At the LAK on r²SCAN geometries level, an O atom (bonded to 1 In, 1 Ga and 2 Zn; 3.13 Å from the defect) at interstitial H (charge -1; as a hydroxyl; nearest metals Ga at 2.4 Å, Ga at 2.6 Å, Zn at 2.7 Å, Ga at 2.8 Å and In at 3.0 Å) in In-Ga-Zn oxide (amorphous, 1:4:1 metal atomic ratio) (remark: such values missed their lab check; a learned potential made the glass; it may ionize in a larger cell; metals trap two of the electrons, and in HSE06 such forms are almost never as stable as charge +1) shows a nuclear quadrupole coupling constant C_Q of ¹⁷O of 2.18 MHz.
At the LAK on r²SCAN geometries level, an O atom (bonded to 2 In and 1 Ga; 2.46 Å from the defect) at an O vacancy holding one H (charge -1; as H on metal; the missing O was bonded to 3 In; nearest metals In at 1.9 Å, In at 2.0 Å, In at 2.4 Å, In at 3.0 Å and Ga at 3.5 Å) in In-Ga-Zn oxide (amorphous, 3:2:1 metal atomic ratio) (remark: such values missed their lab check; a learned potential made the glass; metals trap two of the electrons, and in HSE06 such forms are almost never as stable as charge +1) shows a nuclear quadrupole coupling constant C_Q of ¹⁷O of 5.52 MHz.
At the r²SCAN level, an O atom (bonded to 1 Ga and 2 Zn; 2.91 Å from the defect) at an O vacancy (charge +2; the missing O was bonded to 2 Ga and 1 Zn; nearest metals Zn at 1.8 Å, Ga at 2.0 Å, Ga at 2.4 Å, Ga at 3.0 Å and Zn at 3.2 Å) in amorphous Ga-Zn mixed oxide with a molar Ga-to-Zn ratio of 1:1 (remark: such values missed their lab check; a learned potential made the glass) shows a nuclear quadrupole coupling constant C_Q of ¹⁷O of 5.96 MHz and an electric-field-gradient (EFG) asymmetry η of 0.64.
According to LAK on r²SCAN geometries, an O atom (bonded to 1 In and 3 Zn; 2.61 Å from the defect) at an O vacancy (charge 0; the missing O was bonded to 1 Ga and 3 Zn; nearest metals Zn at 1.4 Å, Ga at 1.6 Å, Zn at 2.4 Å, Zn at 2.6 Å and Zn at 3.3 Å) in In-Ga-Zn oxide (amorphous, 1:3:6 metal atomic ratio) (remark: such values missed their lab check; a learned potential made the glass; includes a lasting rearrangement of the glass) has a nuclear quadrupole coupling constant C_Q of ¹⁷O of 2.36 MHz.
According to HSE06 on r²SCAN geometries, an O atom (neighbours In at 2.14 Å (which has 6 O), In at 2.17 Å (5 O), In at 2.20 Å (6 O), In at 2.46 Å (6 O); 3.7 Å from the defect) at an O vacancy holding one H (charge -1; as H on metal; the missing O was bonded to 3 In; nearest metals In at 1.7 Å, In at 2.0 Å, In at 2.3 Å, In at 2.9 Å and Zn at 3.4 Å) in amorphous In-Zn oxide (In:Zn = 5:1) (remark: such values missed their lab check; a learned potential made the glass; the structure isn't a minimum in HSE06; it may ionize in a larger cell; metals trap two of the electrons, and in HSE06 such forms are almost never as stable as charge +1) has a nuclear quadrupole coupling constant C_Q of ¹⁷O of 2.76 MHz and an electric-field-gradient (EFG) asymmetry η of 0.37.
According to HSE06 on r²SCAN geometries, an O atom (bonded to 4 In; 3.24 Å from the defect) at an O vacancy (charge 0; the missing O was bonded to 4 In; nearest metals In at 1.7 Å, In at 2.0 Å, In at 2.5 Å, In at 2.9 Å and Zn at 3.7 Å) in In-Ga-Zn oxide (amorphous, 10:1:1 metal atomic ratio) (remark: such values missed their lab check; a learned potential made the glass) has a nuclear quadrupole coupling constant C_Q of ¹⁷O of 2.54 MHz.
At the r²SCAN level, an O atom (bonded to 1 In and 2 Ga; 2.96 Å from the defect) at an O vacancy holding one H (charge -1; as H on metal; the missing O was bonded to 3 Ga; nearest metals Ga at 1.6 Å, Ga at 2.1 Å, Ga at 2.9 Å, In at 3.1 Å and In at 3.4 Å) in amorphous In-Ga mixed oxide with a molar In-to-Ga ratio of 1:2 (remark: such values missed their lab check; a learned potential made the glass; metals trap two of the electrons, and in HSE06 such forms are almost never as stable as charge +1; includes a lasting rearrangement of the glass; the sign means little, as η is near 1) shows a nuclear quadrupole coupling constant C_Q of ¹⁷O of -3.42 MHz and an electric-field-gradient (EFG) asymmetry η of 0.99.
At the r²SCAN level, an O atom (bonded to 1 In and 2 Ga; 2.70 Å from the defect) at an O vacancy holding two H (charge 0; as two H on metals; the missing O was bonded to 2 Ga and 1 Zn; nearest metals Zn at 1.7 Å, Ga at 1.9 Å, Ga at 2.1 Å, Ga at 3.1 Å and Zn at 3.3 Å) in In-Ga-Zn oxide (amorphous, 1:2:1 metal atomic ratio) (remark: such values missed their lab check; a learned potential made the glass) shows a nuclear quadrupole coupling constant C_Q of ¹⁷O of 5.63 MHz and an electric-field-gradient (EFG) asymmetry η of 0.49.
At the LAK on r²SCAN geometries level, an O atom (bonded to 2 In and 2 Zn; 2.87 Å from the defect) at an O vacancy holding two H (charge 0; as two H on metals; the missing O was bonded to 3 In; nearest metals In at 1.9 Å, In at 2.3 Å, In at 2.4 Å, Zn at 3.2 Å and Zn at 3.3 Å) in amorphous In-Zn mixed oxide with a molar In-to-Zn ratio of 1:1 (remark: such values missed their lab check; a learned potential made the glass; includes a lasting rearrangement of the glass) shows a nuclear quadrupole coupling constant C_Q of ¹⁷O of 1.81 MHz.
According to HSE06 on r²SCAN geometries, an O atom (bonded to 3 In at 2.07 to 2.24 Å) in amorphous In-Ga mixed oxide with a molar In-to-Ga ratio of 2:1 (defect-free, melt-quenched sample 5) (remark: such values missed their lab check; a learned potential made the glass; the sign means little, as η is near 1) has a nuclear quadrupole coupling constant C_Q of ¹⁷O of -5.46 MHz.
According to HSE06 on r²SCAN geometries, an O atom (bonded to 1 In, 1 Ga and 1 Zn at 1.83 to 2.10 Å) in In-Ga-Zn oxide (amorphous, 2:3:1 metal atomic ratio) (defect-free, melt-quenched sample 5) (remark: such values missed their lab check; a learned potential made the glass) has a nuclear quadrupole coupling constant C_Q of ¹⁷O of 4.89 MHz.
According to r²SCAN, an O atom (of a hydroxyl; neighbours In at 2.18 Å (which has 6 O), In at 2.21 Å (6 O), In at 2.44 Å (6 O); H at 0.994 Å; 0.99 Å from the defect) at interstitial H (charge +1; as a hydroxyl; nearest metals Zn at 2.2 Å, In at 2.4 Å, In at 2.6 Å, Ga at 2.6 Å and In at 2.9 Å) in In-Ga-Zn oxide (amorphous, 3:1:1 metal atomic ratio) (remark: such values missed their lab check; a learned potential made the glass) has a nuclear quadrupole coupling constant C_Q of ¹⁷O of 5.32 MHz and an electric-field-gradient (EFG) asymmetry η of 0.69.
At the LAK on r²SCAN geometries level, an O atom (bonded to 1 In and 4 Zn; 3.63 Å from the defect) at an O vacancy holding one H (charge +1; as H on metal; the missing O was bonded to 2 In and 2 Zn; nearest metals Zn at 1.9 Å, In at 2.2 Å, In at 2.4 Å, Zn at 2.7 Å and Zn at 3.6 Å) in amorphous In-Zn oxide (In:Zn = 1:5) (remark: such values missed their lab check; a learned potential made the glass; the sign means little, as η is near 1) shows a nuclear quadrupole coupling constant C_Q of ¹⁷O of 2.66 MHz.
At the HSE06 on r²SCAN geometries level, an O atom (bonded to 2 In, 1 Ga and 1 Zn; 3.48 Å from the defect) at an O vacancy holding one H (charge -1; as H on metal; the missing O was bonded to 3 In and 1 Zn; nearest metals In at 1.8 Å, In at 2.2 Å, Zn at 2.2 Å, In at 2.3 Å and Zn at 3.7 Å) in In-Ga-Zn oxide (amorphous, 2:1:2 metal atomic ratio) (remark: such values missed their lab check; a learned potential made the glass; it may ionize in a larger cell; metals trap two of the electrons, and in HSE06 such forms are almost never as stable as charge +1) shows a nuclear quadrupole coupling constant C_Q of ¹⁷O of -3.78 MHz.
At the r²SCAN level, an O atom (bonded to 2 Ga and 1 Zn; 3.68 Å from the defect) at interstitial H (charge -1; as a hydroxyl; nearest metals Zn at 2.3 Å, Ga at 2.3 Å, Ga at 2.4 Å, Ga at 2.7 Å and Ga at 3.0 Å) in amorphous Ga-Zn mixed oxide with a molar Ga-to-Zn ratio of 5:1 (remark: such values missed their lab check; a learned potential made the glass; metals trap two of the electrons; includes a lasting rearrangement of the glass) shows a nuclear quadrupole coupling constant C_Q of ¹⁷O of 6.03 MHz and an electric-field-gradient (EFG) asymmetry η of 0.53.
According to HSE06 on r²SCAN geometries, an O atom (bonded to 3 In and 1 Ga; 2.37 Å from the defect) at interstitial H (charge +1; as a hydroxyl; nearest metals In at 2.4 Å, In at 2.6 Å, Ga at 2.8 Å, In at 2.8 Å and In at 3.0 Å) in amorphous In-Ga mixed oxide with a molar In-to-Ga ratio of 3:1 (remark: such values missed their lab check; a learned potential made the glass; includes a lasting rearrangement of the glass) has a nuclear quadrupole coupling constant C_Q of ¹⁷O of 3.20 MHz.
According to LAK on r²SCAN geometries, an O atom (bonded to 3 Ga; 3.12 Å from the defect) at interstitial H (charge -1; as H on metal; nearest metals Ga at 1.7 Å, Ga at 1.8 Å, Ga at 2.7 Å, Ga at 3.2 Å and Ga at 3.2 Å) in amorphous In-Ga mixed oxide with a molar In-to-Ga ratio of 1:5 (remark: such values missed their lab check; a learned potential made the glass; usually not the lowest form at this charge) has a nuclear quadrupole coupling constant C_Q of ¹⁷O of 3.85 MHz.
According to LAK on r²SCAN geometries, an O atom (bonded to 3 In; to 3 In and 1 Zn without the defect; 1.99 Å from the defect) at interstitial H (charge +1; as a hydroxyl; nearest metals Ga at 2.4 Å, In at 2.5 Å, Zn at 2.6 Å, Zn at 2.7 Å and In at 3.2 Å) in In-Ga-Zn oxide (amorphous, 2:1:3 metal atomic ratio) (remark: such values missed their lab check; a learned potential made the glass; includes a lasting rearrangement of the glass) has a nuclear quadrupole coupling constant C_Q of ¹⁷O of 2.96 MHz.
At the r²SCAN level, an O atom (bonded to 3 Ga; 3.91 Å from the defect) at interstitial H (charge +1; as a hydroxyl; nearest metals Ga at 2.4 Å, Ga at 2.4 Å, Ga at 2.6 Å, Ga at 2.7 Å and Ga at 3.4 Å) in Ga2O3 with an amorphous structure (remark: such values missed their lab check; a learned potential made the glass) shows a nuclear quadrupole coupling constant C_Q of ¹⁷O of 5.57 MHz and an electric-field-gradient (EFG) asymmetry η of 0.47.
According to HSE06 on r²SCAN geometries, an O atom (neighbours In at 2.04 Å (which has 6 O), In at 2.08 Å (7 O), In at 2.10 Å (3 O); 2.97 Å from the defect) at an O vacancy with one H 2.5 Å away (charge -1; as H on metal; the missing O was bonded to 3 In; the metals nearest to the vacant site are In at 1.6 Å, In at 1.9 Å, In at 2.2 Å, Ga at 3.2 Å and In at 3.5 Å) in amorphous In-Ga mixed oxide with a molar In-to-Ga ratio of 1:1 (remark: such values missed their lab check; a learned potential made the glass; metals trap two of the electrons, and in HSE06 such forms are almost never as stable as charge +1) has a nuclear quadrupole coupling constant C_Q of ¹⁷O of 4.53 MHz and an electric-field-gradient (EFG) asymmetry η of 0.31.
According to HSE06 on r²SCAN geometries, an O atom (bonded to 3 In; 2.58 Å from the defect) at interstitial H (charge -1; as H on metal; nearest metals Zn at 1.6 Å, Zn at 1.8 Å, Zn at 2.9 Å, In at 2.9 Å and In at 3.1 Å) in amorphous In-Zn oxide (In:Zn = 2:1) (remark: such values missed their lab check; a learned potential made the glass; usually not the lowest form at this charge) has a nuclear quadrupole coupling constant C_Q of ¹⁷O of 6.63 MHz.
According to HSE06 on r²SCAN geometries, an O atom (bonded to 2 Ga and 2 Zn; to 1 Ga and 2 Zn without the defect; 2.68 Å from the defect) at an O vacancy holding two H (charge 0; as two H on metals; the missing O was bonded to 4 Zn; nearest metals Zn at 2.0 Å, Zn at 2.1 Å, Zn at 2.4 Å, Zn at 2.8 Å and Zn at 2.9 Å) in amorphous Ga-Zn oxide (Ga:Zn = 1:5) (remark: such values missed their lab check; a learned potential made the glass; includes a lasting rearrangement of the glass) has a nuclear quadrupole coupling constant C_Q of ¹⁷O of 1.76 MHz.
According to r²SCAN, an O atom (bonded to 2 In and 1 Ga at 1.93 to 2.20 Å) in melt-quenched amorphous InGaZnO4 (quench rate 3 K/ps) (defect-free, melt-quenched sample 6) (remark: such values missed their lab check; a learned potential made the glass) has a nuclear quadrupole coupling constant C_Q of ¹⁷O of 3.82 MHz and an electric-field-gradient (EFG) asymmetry η of 0.66.
At the r²SCAN level, an O atom (bonded to 2 In and 2 Zn; 3.88 Å from the defect) at an O vacancy holding one H (charge -1; as H on metal; the missing O was bonded to 2 In and 2 Zn; nearest metals Zn at 1.9 Å, In at 2.1 Å, In at 2.3 Å, Zn at 2.7 Å and Zn at 3.2 Å) in amorphous In-Zn oxide (In:Zn = 1:2) (remark: such values missed their lab check; a learned potential made the glass; it may ionize in a larger cell; metals trap two of the electrons, and in HSE06 such forms are almost never as stable as charge +1) shows a nuclear quadrupole coupling constant C_Q of ¹⁷O of 1.46 MHz and an electric-field-gradient (EFG) asymmetry η of 0.62.